First-principles data

formula	symmetry	theory	result
rhombohedral YScIn2N4	R-3m, #166	MACE-MPA-0 (machine-learned potential)	Voigt–Reuss–Hill shear modulus 75.55 GPa; modulus of elasticity (Hill average) 191.2 GPa; elastic modulus C11 284.6 GPa; elastic modulus C12 94.79 GPa; elastic modulus C13 67.79 GPa; elastic modulus C33 209.5 GPa
cubic VMo2Mn	F-43m, #216	MACE-MPA-0 (machine-learned potential)	Voigt–Reuss–Hill shear modulus 90.14 GPa; modulus of elasticity (Hill average) 240.5 GPa; elastic modulus C11 395.6 GPa; elastic modulus C12 164.4 GPa; elastic modulus C44 76.26 GPa; Poisson's ratio (Hill) 0.334
trigonal Ti3V3C2N4	P3m1, #156	MACE-MPA-0 (machine-learned potential)	Voigt–Reuss–Hill shear modulus 153.6 GPa; modulus of elasticity (Hill average) 389.2 GPa; elastic modulus C11 477.3 GPa; elastic modulus C12 169.4 GPa; elastic modulus C13 191.5 GPa; elastic modulus C33 446.0 GPa
hexagonal ZnSc4C2S	P-6m2, #187	PET-OMat-S (machine-learned potential)	Voigt–Reuss–Hill shear modulus 53.02 GPa; modulus of elasticity (Hill average) 130.7 GPa; elastic modulus C11 188.6 GPa; elastic modulus C12 46.41 GPa; elastic modulus C13 37.21 GPa; elastic modulus C33 127.2 GPa
orthorhombic LaAgAu3	Imm2, #44	PET-OMat-S (machine-learned potential)	Voigt–Reuss–Hill shear modulus 14.25 GPa; modulus of elasticity (Hill average) 40.49 GPa; max. Γ phonon freq. (computed cell) 169.4 cm⁻¹; Poisson's ratio (Hill) 0.421; polycrystalline longitudinal sound velocity 2.890 km/s; polycrystalline shear wave velocity 1.066 km/s
Ga3BP4	P-4m2	GFN1-xTB (tight binding)	Voigt–Reuss–Hill shear modulus 44.42 GPa; modulus of elasticity (Hill average) 113.3 GPa; elastic modulus C11 147.8 GPa; elastic modulus C12 38.77 GPa; elastic modulus C13 61.78 GPa; elastic modulus C33 139.6 GPa
orthorhombic LaInSe3	Pnma, #62	PET-OMat-S+D3(BJ) (machine-learned potential)	Voigt–Reuss–Hill shear modulus 19.66 GPa; modulus of elasticity (Hill average) 52.53 GPa; Poisson's ratio (Hill) 0.336; polycrystalline longitudinal sound velocity 3.569 km/s; polycrystalline shear wave velocity 1.773 km/s; Debye temperature from elastic constants 199.8 K
orthorhombic ordered ZrVSn0.5Ge0.5	Imma, #74	PET-MAD-S 1.6 (machine-learned potential)	Voigt–Reuss–Hill shear modulus 45.30 GPa; modulus of elasticity (Hill average) 121.3 GPa; max. Γ phonon freq. (computed cell) 278.9 cm⁻¹; energy of mixing ΔE_mix (reference states: ZrVSn and ZrVGe, both in space group P4/nmm) 31.71 meV per atom; Poisson's ratio (Hill) 0.339; polycrystalline longitudinal sound velocity 5.105 km/s
tetragonal TiNb2CN2	I4/mmm, #139	PET-MAD-S 1.6 (machine-learned potential)	Voigt–Reuss–Hill shear modulus 126.7 GPa; modulus of elasticity (Hill average) 324.1 GPa; elastic modulus C11 410.1 GPa; elastic modulus C12 263.2 GPa; elastic modulus C13 98.08 GPa; elastic modulus C33 467.9 GPa
MgInAlO4	R3m	PET-MAD-S 1.6+D3(BJ) (machine-learned potential)	Voigt–Reuss–Hill shear modulus 73.28 GPa; modulus of elasticity (Hill average) 192.9 GPa; elastic modulus C11 271.2 GPa; elastic modulus C12 141.3 GPa; elastic modulus C13 115.8 GPa; elastic modulus C33 284.6 GPa
triclinic Ca3At2I4	P-1, #2	PET-MAD-S 1.6+D3(BJ) (machine-learned potential)	Voigt–Reuss–Hill shear modulus 7.48 GPa; modulus of elasticity (Hill average) 18.72 GPa; max. Γ phonon freq. (computed cell) 202.2 cm⁻¹; energy of mixing ΔE_mix (reference states: CaAt2 and CaI2, both in space group P-3m1) 19.10 meV per atom; Poisson's ratio (Hill) 0.252
trigonal SnPb3Ge4	P3m1, #156	PET-MAD-S 1.6 (machine-learned potential)	Voigt–Reuss–Hill shear modulus 17.56 GPa; modulus of elasticity (Hill average) 46.54 GPa; elastic modulus C11 66.19 GPa; elastic modulus C12 31.19 GPa; elastic modulus C13 32.72 GPa; elastic modulus C33 74.07 GPa
Ca2TlInBr5Cl	P1	DFT (PBEsol)	Voigt–Reuss–Hill shear modulus 7.11 GPa; modulus of elasticity (Hill average) 19.21 GPa; Poisson's ratio (Hill) 0.350; polycrystalline longitudinal sound velocity 2.713 km/s; polycrystalline shear wave velocity 1.302 km/s
monoclinic Sc2AlN3	C2/m, #12	DFT (PBEsol)	Voigt–Reuss–Hill shear modulus 163.3 GPa; modulus of elasticity (Hill average) 392.4 GPa; Poisson's ratio (Hill) 0.201; polycrystalline longitudinal sound velocity 10.10 km/s; polycrystalline shear wave velocity 6.176 km/s
Y5Zn	P4/mmm	SevenNet-0 (machine-learned potential)	Voigt–Reuss–Hill shear modulus 6.69 GPa; modulus of elasticity (Hill average) 19.14 GPa; elastic modulus C11 58.49 GPa; elastic modulus C12 47.03 GPa; elastic modulus C13 37.83 GPa; elastic modulus C33 51.73 GPa
tetragonal Ni2AuGa	P4/mmm, #123	PET-OMat-S (machine-learned potential)	Voigt–Reuss–Hill shear modulus 65.98 GPa; modulus of elasticity (Hill average) 173.9 GPa; elastic modulus C11 236.6 GPa; elastic modulus C12 104.3 GPa; elastic modulus C13 133.9 GPa; elastic modulus C33 218.0 GPa
rhombohedral ordered Cd0.75Hg0.25Se0.25Te0.75	R3m, #160	PET-OMAD-S (machine-learned potential)	Voigt–Reuss–Hill shear modulus 13.65 GPa; modulus of elasticity (Hill average) 36.95 GPa; elastic modulus C11 64.36 GPa; elastic modulus C12 32.55 GPa; elastic modulus C13 28.63 GPa; elastic modulus C33 69.97 GPa
tetragonal TaRu5Al4	P4/mmm, #123	PET-OMat-S (machine-learned potential)	Voigt–Reuss–Hill shear modulus 104.9 GPa; modulus of elasticity (Hill average) 268.5 GPa; elastic modulus C11 332.8 GPa; elastic modulus C12 145.4 GPa; elastic modulus C13 133.5 GPa; elastic modulus C33 336.5 GPa
K3BO3	P63/m	MACE-MPA-0+D3(BJ) (machine-learned potential)	Voigt–Reuss–Hill shear modulus 7.56 GPa; modulus of elasticity (Hill average) 20.12 GPa; elastic modulus C11 30.96 GPa; elastic modulus C12 17.80 GPa; elastic modulus C13 11.95 GPa; elastic modulus C33 34.22 GPa
La2RuTe	R-3m	DFT (PBEsol)	Voigt–Reuss–Hill shear modulus 25.96 GPa; modulus of elasticity (Hill average) 68.61 GPa; elastic modulus C11 99.03 GPa; elastic modulus C12 42.72 GPa; elastic modulus C13 50.11 GPa; elastic modulus C33 92.52 GPa
monoclinic AlGa3GeAs2Se	Cm, #8	DFT (PBEsol)	Voigt–Reuss–Hill shear modulus 36.52 GPa; modulus of elasticity (Hill average) 91.91 GPa; max. Γ phonon freq. (computed cell) 365.8 cm⁻¹; energy of mixing ΔE_mix (reference states: Ga4GeAs2Se and Al4GeAs2Se, both in space group I-42m) 1.024 meV per atom; Poisson's ratio (Hill) 0.258; polycrystalline longitudinal sound velocity 4.824 km/s
Cs2ZrBr3Cl3	P1	PET-OMAD-S (machine-learned potential)	Voigt–Reuss–Hill shear modulus 5.30 GPa; modulus of elasticity (Hill average) 13.76 GPa; max. Γ phonon freq. (computed cell) 295.4 cm⁻¹; energy of mixing ΔE_mix (reference states: Cs2ZrCl6 and Cs2ZrBr6, both in space group P-3m1) 2.972 meV per atom; Poisson's ratio (Hill) 0.299; polycrystalline longitudinal sound velocity 2.153 km/s
IrPtNi2Ge2	P4mm	PET-OMat-S (machine-learned potential)	Voigt–Reuss–Hill shear modulus 56.42 GPa; modulus of elasticity (Hill average) 154.7 GPa; elastic modulus C11 244.5 GPa; elastic modulus C12 178.0 GPa; elastic modulus C13 159.9 GPa; elastic modulus C33 327.8 GPa
tetragonal Be2LiGaSe4	I-42m, #121	MACE-MPA-0+D3(BJ) (machine-learned potential)	Voigt–Reuss–Hill shear modulus 31.03 GPa; modulus of elasticity (Hill average) 80.12 GPa; elastic modulus C11 85.46 GPa; elastic modulus C12 48.33 GPa; elastic modulus C13 51.81 GPa; elastic modulus C33 103.7 GPa
hexagonal CsCuTe	P63/mmc, #194	PET-OMat-S+D3(BJ) (machine-learned potential)	Voigt–Reuss–Hill shear modulus 19.06 GPa; modulus of elasticity (Hill average) 47.12 GPa; elastic modulus C11 68.89 GPa; elastic modulus C12 23.35 GPa; elastic modulus C13 11.59 GPa; elastic modulus C33 45.96 GPa
monoclinic LiCu2VS3Se	Cm, #8	MACE-MPA-0 (machine-learned potential)	Voigt–Reuss–Hill shear modulus 14.19 GPa; modulus of elasticity (Hill average) 35.55 GPa; max. Γ phonon freq. (computed cell) 440.2 cm⁻¹; energy of mixing ΔE_mix (reference states: Cu3VS3Se and Li3VS3Se, both in space group R3m) 11.53 meV per atom; Poisson's ratio (Hill) 0.253; polycrystalline longitudinal sound velocity 3.602 km/s
cubic Mg6GeO8	Fm-3m, #225	MACE-MPA-0 (machine-learned potential)	Voigt–Reuss–Hill shear modulus 94.77 GPa; modulus of elasticity (Hill average) 229.3 GPa; elastic modulus C11 228.1 GPa; elastic modulus C12 83.54 GPa; elastic modulus C44 113.6 GPa; Poisson's ratio (Hill) 0.210
Sr3Ti2ZrO9	P-3m1	DFT (PBEsol)	Voigt–Reuss–Hill shear modulus 104.6 GPa; modulus of elasticity (Hill average) 261.9 GPa; elastic modulus C11 312.4 GPa; elastic modulus C12 107.2 GPa; elastic modulus C13 113.2 GPa
triclinic ordered RbInSi0.5Ge1.5O6	P1, #1	DFT (PBEsol)	Voigt–Reuss–Hill shear modulus 45.86 GPa; modulus of elasticity (Hill average) 118.6 GPa; Poisson's ratio (Hill) 0.293; polycrystalline longitudinal sound velocity 5.539 km/s; polycrystalline shear wave velocity 2.995 km/s
tetragonal TaVCrRu	P4mm, #99	MACE-MPA-0 (machine-learned potential)	Voigt–Reuss–Hill shear modulus 106.9 GPa; modulus of elasticity (Hill average) 281.1 GPa; elastic modulus C11 441.0 GPa; elastic modulus C12 155.4 GPa; elastic modulus C13 163.9 GPa; elastic modulus C33 420.2 GPa
Z-phase TaCrN	P4/nmm	PET-OMat-S (machine-learned potential)	Voigt–Reuss–Hill shear modulus 161.6 GPa; modulus of elasticity (Hill average) 411.6 GPa; elastic modulus C11 542.2 GPa; elastic modulus C12 283.9 GPa; elastic modulus C13 148.1 GPa; elastic modulus C33 508.8 GPa
monoclinic N4S5	P21, #4	rVV10	Voigt–Reuss–Hill shear modulus 6.20 GPa; modulus of elasticity (Hill average) 16.13 GPa; Poisson's ratio (Hill) 0.300